DFT-PBEsol predicts that the band of the antisymmetric deformation of CH3 bonded to C (mixed with the scissor of CH2 bonded to C and N; 13 modes per cell) at the reacting site after the step O-H* + Hf(NEt2)4 → O-Hf(NEt2)3* + HNEt2 on hydroxylated (101) face of α-cristobalite SiO$_2$ with 4.9 OH nm⁻² present as single silanols (simulation cell of 1.6 nm²) (remark: not checked against measurements; the product may have lower forms) has an infrared intensity I$_⊥$ (per cell, field perpendicular to the surface plane) of 18 km/mol.